Simulation summary

| crystal | space group | case | theory | remark | defect contribution to the thermal resistivity at 300 K [m K/kW] |
|---|---|---|---|---|---|
| beta-Si3N4 | P63/m, no. 176 | Be_Si, charge -2, no free-carrier scattering, 1e20 defects/cm³, averaged over directions | r²SCAN + T-matrix and Boltzmann transport | this method missed its lab check on dopants that give free carriers; the defect's scattering is probably a little low; the change in the bonds probably reaches beyond the atoms calculated; this method makes the pure crystal's conductivity far too high | 1.3 |